Calculated properties

| formula | space group | case | functional | lattice thermal conductivity along the most conductive direction at 300 K from the Boltzmann transport equation with PBEsol [W/m-K] | average lattice thermal conductivity of the isotopically pure crystal at 300 K (BTE, PBEsol) [W/m-K] | 4ph share of the total scattering rate of heat-carrying phonons in a PBEsol phonon BTE calculation at 300 K [%] | Λ_50 (PBEsol phonon BTE, 300 K) [nm] | a-axis lattice thermal conductivity at 300 K (BTE, PBEsol) [W/m-K] | κ_ph,b (300 K, PBEsol BTE) [W/m-K] | measured |
|---|---|---|---|---|---|---|---|---|---|---|
| MgHg2ZnTe4 | I-42m | temperature: 300 | PBEsol | 1.59 | 1.44 | 29.2 | 42.3 | 1.59 | 1.59 | - |
| MgO | - | temperature: 300 | PBEsol | 53.64 | 60.82 | 11.5 | 38.0 | 53.64 | 53.64 | thermal conductivity = 36 W/(m K) (cubic) |